PBEsol+D3 predicts that rhombohedral Sb₂S₂Te [R3̄m, No. 166] (remark: doubtful: it relaxed to a cell whose proportions differ from the given one's by over 8%) has a lowest optical phonon at the zone centre (negative if imaginary) of 68.37 cm⁻¹.